Simulation summary

N₂H₄* → 2 NH₂* on Cp-precovered Mo(321) (2.4 Cp/nm²), simulation cell of 1.67 nm² in the surface plane by r2SCAN+rVV10//rev-vdW-DF2 (remark: the same calculation in rev-vdW-DF2 missed its lab check on clean surfaces' barriers; the layer rearranges into a lower form than its reference; the layer has a lower arrangement that the search missed) => reverse Ea relative to isolated adsorbed products 3.94 eV
m-zirconia, substitutional Sr impurity at the Zr site, spin state with total moment 1 μB for defect charge -1 and 0 μB for defect charge -2 by HISS (remark: one charge is never the lowest (negative U); such values missed their lab check) => emission bandwidth at 0 K for electron capture by a center of charge -1 0.70 eV
luzonite Ga₃AlAs₄, substitutional Mn impurity at the Ga site, ordered alloy, chemical potentials referenced to the elemental phases by HSE06 hybrid DFT (remark: a hybrid suits this metal reservoir poorly; not checked against measurements) => formation energy with the Fermi level at midgap -0.02 eV, defect charge state q (EF at midgap) -1 e, formation energy in the -1 charge state with the Fermi level at the valence band maximum 0.82 eV
SiO₂ (amorphous, ordinary density, from bond switching), reaction Si-O + HCl → Si-Cl + H-O of one molecule with one Si-O bond, initial state with the molecule next to one 1.62 Å bond chosen for a low-lying TS, where the attacked Si has 4 O neighbors and the leaving O has 2 Si, at 122° to that bond by r2SCAN+rVV10 (remark: the glass is a bond-switching model) => r(Si_attacked–O_leaving) 1.64 Å, d(Si–Cl) between the attacked atom and the Cl from the molecule 3.50 Å, separation between the incoming molecule's Cl and the transferred H 1.29 Å, separation between the departing oxygen and the hydrogen being transferred 1.88 Å
monoclinic HfO2 (P21/c), Si on Hf's site next to a vacancy of O, on the O site with 3 Hf neighbours at a mean 2.08 Å, net spin 1 μB at charge +1 and 0 μB at charge 0, in a metastable form at charge +1 by DD-r2SCAN + one-dimensional multiphonon theory with HSE06 coupling (remark: one charge is never the lowest (negative U); depends on where the coupling is taken; such values missed their lab check badly, and real capture can be far faster) => electron capture cross section by direct multiphonon emission at 300 K for the defect in charge state +1 8.3e-16 cm²
hafnium disilicide (Cmcm), freestanding 0.55 nm thick membrane with (001) surface orientation, made, 3-monolayer film, J ∥ [100], 300 K by r2SCAN meta-GGA (remark: not checked against measurements) => G_ball/W 5.52 G₀/nm, ballistic conductance per unit area 0.784 ×10¹⁵ S/m², ballistic conductance per unit area normalised by its bulk value 2.15, CRTA conductivity divided by the bulk value at identical τ 1.93
amorphous WO3, reaction W-O + NH3 → W-NH2 + H-O of one molecule with one W-O bond, at one 1.94 Å bond picked for a low transition state, with the attacked W bonded to 5 O, and the leaving O to 2 W at an angle of 105° to the bond by transition-state theory on r2SCAN+rVV10 (remark: not checked against measurements; a learned potential made the glass; other bonds change too; its cells are open ones, with large voids; may be several orders of magnitude too high; the search is unsure in glasses with a metal; no tunnelling or back reaction) => log10 of the first-order rate constant in s⁻¹ at 25 °C for a molecule adjacent to the bond -4.4
bare AlN(10-10), etch step CHF3(g) → CF2 (near the surface, with no covalent bond to it) + F (on 1 Al) + H (on 1 N) (CHF3 breaking its C-F bond), 0.93 nm² cell by HSE06-D3(BJ)//r2SCAN+rVV10 (remark: other bonds change too) => calculated transition-state bandgap of the thin slab with surface states 3.92 eV
reaction Cu(cod)* → Cu(cyclo[CCH2CH2CHCHCH2CH2CH])* + H* on Al/Cu-terminated θ-CuAl2(101), cod: 1,5-cyclooctadiene by optB88-vdW//rev-vdW-DF2 (remark: the same calculation in rev-vdW-DF2 missed its lab check) => energy barrier for the surface reaction from the adsorbed initial state 1.20 eV
ZnSnO₃ in non-crystalline form, reaction Zn-O + NH3 → Zn-NH2 + H-O of one molecule with one Zn-O bond, at one 2.01 Å bond picked for a low transition state, with the attacked Zn bonded to 4 O, and the leaving O to 2 Sn and 1 Zn at angles of 98° and 132° to the bond, before the molecule comes by r2SCAN+rVV10 (remark: a learned potential made the glass) => Bader effective charge of the Zn being attacked 1.34 e, Bader charge on the leaving O atom -1.28 e
[TiCl₅(H₂O)]²⁻ dianion in the aqueous phase, octahedral, S = 1/2 by ωB97M-V/SMD//B3LYP-D4 with no outer waters => lowest Ti–Cl WBI 0.50, maximum Ti–Cl Wiberg bond index 0.62, WBI for the Ti–O_water bond 0.26
fluorinated monoclinic HfO2(-111), with 18.3 F per nm², reaction Hf(DME)* + 4 F* → Hf vacancy + HfF4(DME)(g) (DME = 1,2-dimethoxyethane) at a top Hf atom (originally bonded to 6 F; already out on the surface, 6.3 Å from its lattice site), in a rebuilt form of the surface, 1.31 nm² cell by r2SCAN+rVV10 (remark: not checked against measurements; includes a rearrangement of the surface; the surface has many rebuilt forms, and lower ones may exist; the surface is metastable, as it has a lower form) => etch product desorption energy 3.69 eV
amorphous In-Ga-Zn-O (In:Ga:Zn = 3:1:1), In atom (bonded to 5 O; 2.58 Å from the defect) at an O vacancy holding one H (charge -1; as H on metal; the missing O was bonded to 3 In and 1 Ga; nearest metals Ga at 1.6 Å, In at 1.8 Å, In at 2.3 Å, In at 2.7 Å and In at 3.4 Å) by r2SCAN meta-GGA (remark: such values missed their lab check, which had only other elements; a learned potential made the glass; metals trap two of the electrons, and in HSE06 such forms are almost never as stable as charge +1) => ¹¹⁵In quadrupole coupling C_Q (eQV_zz/h) -109 MHz, asymmetry parameter η of the electric field gradient tensor 0.08
bond cleavage in HCOOH* to yield CHOH* and O* on Ir(211) with an acetylacetonate adlayer of 1.6 ligands nm⁻², 1.82 nm² cell, acac: acetylacetonate by harmonic transition-state theory on r2SCAN+rVV10//rev-vdW-DF2 (remark: the same calculation in rev-vdW-DF2 missed its lab check on clean surfaces' barriers; the layer has a lower arrangement that the search missed; counts from the reactant's rearranged layer; the top may be too high, as its layer is in a higher form than the reactant's; the search may have missed a lower arrangement of the layer) => common logarithm of the rate constant of the back reaction in s⁻¹ per site, at 300 °C and unit coverages -1.0
a-InGaO (In:Ga = 2:1), O atom (bonded to 3 In and 1 Ga; 3.95 Å from the defect) at interstitial H (charge -1; as a hydroxyl; nearest metals Ga at 2.5 Å, In at 2.6 Å, In at 2.7 Å, Ga at 2.8 Å and In at 3.5 Å) by LAK on r2SCAN geometries (remark: such values missed their lab check; a learned potential made the glass; it may ionize in a larger cell; metals trap two of the electrons, and in HSE06 such forms are almost never as stable as charge +1) => ¹⁷O NMR quadrupolar coupling parameter C_Q 2.08 MHz
Langmuir–Hinshelwood reaction between HfI₄* and H* giving HfI₃* and HI* on Si-terminated HfSi(210) (axis convention b < c < a) by RPBE//rev-vdW-DF2 (remark: this method puts whole depositions too far uphill) => reaction energy at infinite separation of the adsorbed species 1.09 eV
the aqueous cleavage of the Si-O bond of Si(OSiH3)2(OH)-OH (a cluster model of SiO2) by OH⁻, 3 further explicit waters, etchant at 1 mol/L, associative path by B3LYP-D4/C-PCM (remark: this method missed its lab check) => Gibbs free energy increase at 25 °C between the two points that define the ωB97M-V barrier 72.4 kJ mol⁻¹
Ge–Si bond cleavage in GeH(OH)₂-SiH₃ (SiGe cluster model) by HF₂⁻ and NH₄⁺ in aqueous solution, reactants plus 3 explicit H2O, preformed etchant complex conc. 1 M, associative mechanism by PBE0-D3(BJ)/SMD//B3LYP-D4 (remark: this method missed its lab check; ωB97M-V's barriers for Ge and SiGe are far above those from measured etch rates) => activation free energy at 25 °C (largest rise from the reactants or any earlier minimum) 146.9 kJ mol⁻¹, common logarithm of the transition-state theory (TST) rate per bond per second with 1 molar pre-associated etchant at 25 °C -12.9
amorphous In-Zn oxide (In:Zn = 5:1), In atom (bonded to 5 O; 3.45 Å from the defect) at interstitial H (charge +1; as a hydroxyl; nearest metals Zn at 2.4 Å, In at 2.7 Å, In at 2.8 Å, In at 3.0 Å and In at 3.5 Å) by r2SCAN meta-GGA (remark: such values missed their lab check, which had only other elements; a learned potential made the glass) => ¹¹⁵In quadrupole coupling C_Q (eQV_zz/h) 207 MHz, asymmetry parameter η of the electric field gradient tensor 0.09
a-InZnO (In:Zn = 1:2), O atom (bonded to 3 In and 1 Zn at 1.97 to 2.28 Å), quenched sample no. 6, free of defects by r2SCAN with semicore states (remark: such values missed their lab check; a learned potential made the glass) => ¹⁷O NMR quadrupolar coupling parameter C_Q -2.18 MHz
zinc blende ZnO with Na on 8.33% of the cation sites and Sc on 8.33% of the cation sites, stress-free, one quasi-random Zn40Na4Sc4O48 cell by r2SCAN+rVV10 => mean atomic charge of Zn from Bader analysis 1.27 e, mean atomic charge of Sc from Bader analysis 2.01 e, mean atomic charge of Na from Bader analysis 0.85 e, mean atomic charge of O from Bader analysis -1.30 e
the gas-phase dissociative ionization e⁻ + BMe2(CH2Ph) → BMe(CH2Ph) + CH3⁺ + 2 e⁻ by B2GP-PLYP-D3(BJ)//ωB97X-D3(BJ) (remark: not checked against measurements) => 0 K thermochemical threshold energy 14.12 eV
aqueous [Rh(C3H4N2)(H2O)5]³⁺, octahedral, singlet, ligand bound by 1 ring N, protonated at ring N; ligand, in any protonation state: imidazole by ωB97M-V/SMD//B3LYP-D4 with no outer waters => E(HOMO) -9.703 eV, lowest virtual orbital energy εL (possibly a diffuse state) -0.674 eV, ΔG_solv (implicit solvent) -1826.8 kJ mol⁻¹, μ about the COM 9.42 D
bare SnO₂ rutile (110) surface, reacted hexafluoroacetylacetone (enol) (split into C5HF6O2 (on Sn) and H (on O)), coverage 0.78 × 10¹⁴ cm⁻² by r2SCAN on r2SCAN+rVV10 geometries (remark: other products may be lower) => E_vac(with adsorbate) − E_vac(without adsorbate) -0.38 eV